Calculated properties

amorphous In-Ga-Zn-O (In:Ga:Zn = 1:3:2), hydroxyl's O at interstitial H (charge +1)
functional: LAK with a full core hole on r²SCAN geometries
remark: such values missed their lab check; a learned potential made the glass; some sites include a lasting rearrangement of the glass
centroid of the O K-edge absorption (over 528 to 548 eV, with 1 eV broadening, calibrated to ZnO's measured peak, mean over the 6 sites where it's bonded to 1 In and 1 Ga): 539.43 eV
centroid of the O K-edge absorption (over 528 to 548 eV, with 1 eV broadening, calibrated to ZnO's measured peak, mean over the 4 sites where it's bonded to 1 In, 1 Ga and 1 Zn): 539.26 eV
centroid of the O K-edge absorption (over 528 to 548 eV, with 1 eV broadening, calibrated to ZnO's measured peak, mean over the 3 sites where it's bonded to 1 In and 1 Zn): 539.14 eV
centroid of the O K-edge absorption (over 528 to 548 eV, with 1 eV broadening, calibrated to ZnO's measured peak, mean over the 5 sites where it's bonded to 1 In and 2 Zn): 539.30 eV
shift of the onset of the O K-edge absorption (relative to the same atom without the defect, mean over 35 sites): 1.89 eV
shift of the onset of the O K-edge absorption (relative to the same atom without the defect, lowest of 35 sites): 1.23 eV

amorphous In-Ga-Zn-O (In:Ga:Zn = 2:1:1), O atom (of those within 4 Å) whose 1s level changes most at an O vacancy (charge 0)
functional: LAK with a full core hole on r²SCAN geometries
remark: such values missed their lab check; a learned potential made the glass; some sites may ionize in a larger cell; some sites include a lasting rearrangement of the glass
centroid of the O K-edge absorption (over 528 to 548 eV, with 1 eV broadening, calibrated to ZnO's measured peak, lowest of 33 sites): 537.81 eV
centroid of the O K-edge absorption (over 528 to 548 eV, with 1 eV broadening, calibrated to ZnO's measured peak, highest of 33 sites): 539.03 eV
scatter (1σ) of the centroid of the O K-edge absorption (over 33 sites): 0.28 eV
centroid of the O K-edge absorption (over 528 to 548 eV, with 1 eV broadening, calibrated to ZnO's measured peak, mean over the 4 sites where it's bonded to 2 In and 1 Ga): 538.62 eV
centroid of the O K-edge absorption (over 528 to 548 eV, with 1 eV broadening, calibrated to ZnO's measured peak, mean over the 6 sites where it's bonded to 2 In, 1 Ga and 1 Zn): 538.36 eV